Calculated properties

[rev-vdW-DF2 on r2SCAN+rVV10 geometries] one P atom on free-standing monolayer 1H-WS2 with two S vacancies, one in each face and as close as they can be (remark: r2SCAN+rVV10 missed the one such barrier measured; bonds of the sheet break open; only between two bound sites, not for getting free; leaving the opening costs more; partly strain, at r2SCAN+rVV10's lattice constant): sheet-crossing barrier Eb referenced to the landing site = 2.49 eV
[ωB97M-V/SMD//B3LYP-D4] reaction of H3PO4 with Y(OH)F(H2O)–OY(OH)2(H2O) (model compound for Y2O3) that cleaves the Y–O linkage in aqueous solution, with 3 extra explicit water molecules and 1 M etchant, route where the new group first attaches to the metal (remark: this method missed its lab check; includes the metal's uptake of water; the metal may hold too few waters; forms with a further bridge, which can be much lower, were left out): relative electronic energy of the pre-reactive complex (separated reactants set to zero) = -248.3 kJ/mol, electronic energy of transition state 1 (yttrium–oxygen bond formation) referenced to the infinitely separated reactants = -244.6 kJ/mol
[G0W0@ωB97X-D3(BJ)//ωB97X-D3(BJ)] gaseous GeHF2Cl, name: chlorodifluorogermane (remark: not checked against measurements): binding energy of occupied level 10 counted down from the HOMO, degenerate levels counted once = 20.1 eV, binding energy of occupied level 11 counted down from the HOMO, degenerate levels counted once = 26.1 eV, binding energy of occupied level 12 counted down from the HOMO, degenerate levels counted once = 37.0 eV
[GGA-PBEsol] wurtzite AlN with Mg on 25% of the cation sites and Ge on 25% of the cation sites, stress-free, one quasi-random Al24Mg12Ge12N48 cell, lowest unconstrained path found for polarization reversal in 48 formula units (remark: not checked against measurements): energy barrier for polarization reversal = 89.5 meV per formula unit
[r2SCAN on r2SCAN+rVV10 geometries] clean hexagonal La2O3(0001), F atom (in F5Mo; bonded to Mo; one of 2 alike) of reacted MoF6 (split into F5MoO (with O from the slab, on La) and F (on La)), adsorbate coverage of 0.83 per nm² (remark: other products may be lower): ground-state Bader charge of F = -0.56 e
[r2SCAN ΔSCF on r2SCAN+rVV10 geometries] bare TiN(100) surface, S atom (in FS; bonded to F, and to 2 Ti of the surface) of reacted SF4 (split into FS (on Ti) and 3 × F (on Ti)), adsorbate coverage of 0.86 per nm² (remark: not checked against measurements; other products may be lower): shift in S 2p3/2 core ionisation energy (binding energy plus adsorbate-free surface work function) relative to sulfur attached to 4 F in SF4 gas = -11.99 eV, sulfur 2p3/2 chemical shift (initial-state part, relative to sulfur bonded to 4 F in SF4 vapour, after adding the work function of the surface without adsorbates) = -7.66 eV, final-state (FS) term of the S 2p3/2 CLS (ref. S bound to 4 F in SF4 gas, adsorbate-free surface WF added) = -4.33 eV
[r2SCAN+rVV10] α-cristobalite SiO2(101) with 4.9 single silanols per nm², band of the rock of CH3 bonded to N (mixed with the antisymmetric N-C stretch of CH3 bonded to N; the 3rd highest in wavenumber of 3 such; 2 modes per cell) at the reacting site after the step Zr-O-H* + Hf(NMe2)4 → Zr-O-Hf(NMe2)3* + HNMe2 (earlier: ZrCl4 binds at O-H and loses Cl as HCl, then H2O replaces the grafted group's Cl with OH, releasing HCl (three times)), 1.6 nm² cell (remark: the product may have lower forms): contribution of the assigned motion to the band = 73 %
[r2SCAN+rVV10] monolayer boron phosphide on a polar monolayer of α-In2Se3-type Ga2Se3, 2×2 on √3×√3 cells, rotated by 30°, the polar layer strained to fit, as the polar layer's dipole switches from away from boron phosphide to toward it (remark: not checked against measurements): ΔE per unit area = 0.73 meV Å⁻², change in the electric potential rise from the lower to the upper vacuum region = 2.536 V, change in the valence band offset (boron phosphide's edge minus the polar layer's) = -1.185 eV, change in the conduction band offset (boron phosphide's edge minus the polar layer's) = -1.706 eV, change in the mean electrostatic potential at boron phosphide's atoms relative to the polar layer's = 1.199 V
[PBEsol on r2SCAN geometries] NiSi (Pnma), dissolved Ir, rich limits set by the pure elements or spontaneous vacancies, ignoring other compounds (remark: not checked against measurements): activation energy for interstitial diffusion at equilibrium under Ni-rich conditions, referenced to the most stable site = 3.84 eV, activation energy for interstitial diffusion at equilibrium under Si-rich conditions, referenced to the most stable site = 5.02 eV
[r²SCAN] amorphous Ga-Zn oxide (Ga:Zn = 5:1), 10 O atoms (those within 4 Å of the defect) at interstitial H (charge -1; as H on metal; nearest metals Ga at 1.6 Å, Ga at 2.1 Å, Ga at 2.5 Å, Ga at 3.0 Å and Ga at 3.7 Å) (remark: not checked against measurements; a learned potential made the glass; usually not the lowest form at this charge; includes a lasting rearrangement of the glass; without the cell's charged background, about 0.2 eV higher per unit of positive charge): average defect-induced change in the initial-state O 1s binding energy of the same atoms = -0.15 eV
[PBE0-D3(BJ)//ωB97X-D3(BJ)] the product complex of the gas-phase ligand exchange Zr(N(CH3)2)4 + AlCl3 → Zr(N(CH3)2)3Cl + Al(N(CH3)2)Cl2, singlet (remark: not checked against measurements): ΔH(298 K) relative to separated reactants = -269.7 kJ/mol
[optB88-vdW//rev-vdW-DF2] Al(N(CH3)2)2* + ZrBr4* → Al(N(CH3)2)2Br* + ZrBr3* at the Al-terminated D0_23-type ZrAl3(110) surface (remark: the same calculation in rev-vdW-DF2 missed its lab check): Ea relative to separately adsorbed reactants = 0.56 eV
[r²SCAN] amorphous indium gallium zinc oxide with an atomic ratio of In:Ga:Zn = 1:3:6, Zn atom (bonded to 4 O; 3.77 Å from the defect) at an O vacancy (charge 0; the missing O was bonded to 1 Ga and 2 Zn; nearest metals Zn at 1.3 Å, Ga at 1.6 Å, Ga at 2.8 Å, Zn at 2.9 Å and Zn at 3.4 Å) (remark: such values missed their lab check; a learned potential made the glass; the sign means little, as η is near 1): zinc-67 quadrupolar coupling C_Q = 17.8 MHz, EFG asymmetry parameter η = 0.99
[PBE0-D3(BJ)//ωB97X-D3(BJ)] complex of SiH3OCH3 with AlH2(CH3O) formed when SiH2(OCH3)2 and AlH3 exchange ligands in the gas phase, S = 0 (remark: not checked against measurements): ΔH(298 K) relative to separated reactants = -129.9 kJ/mol
[r2SCAN on HSE06 geometries] cubic GaP, (O_P–S_P) defect complex, charge +1, spin 1/2, about Cs symmetry, nucleus: Ga with 2 P at 2.37 Å and 1 S at 2.46 Å, with the most spin (remark: this charge is never the stable one; the isotropic part lacks core polarization; in a test radical the isotropic part was over 25% off the all-electron value): Fermi contact term for ⁶⁹Ga = 2571 MHz, ⁶⁹Ga anisotropic hyperfine parameter b (A∥ = a + 2b) = 79.1 MHz
[r2SCAN with semicore states] indium gallium oxide (amorphous, 1 In per 5 Ga), O atom (bonded to 2 Ga at 1.80 to 1.82 Å), melt-quench model no. 5, without defects (remark: such values missed their lab check; a learned potential made the glass): C_Q(¹⁷O) = -4.99 MHz